When Pr2Pd4P3 (space group I-4m2) is calculated with anisotropic Eliashberg theory in r2SCAN, the anisotropic Eliashberg Tc with the r2SCAN functional (incl. SOC correction, if any) is 0.0 K.